First-principles data

crystal & symmetry & system & functional & computed bandgap energy [eV] & expt. \\
\hline
B1 cesium iodide (110) surface & - & film 8.3 angstroms in thickness & HSE06@PBE & 4.1 & bulk CsI (Pm-3m): band gap 6.4 eV \\
In9AlGa2Te3Se9 & P31m & - & r2SCAN+rVV10 & 0.5 & - \\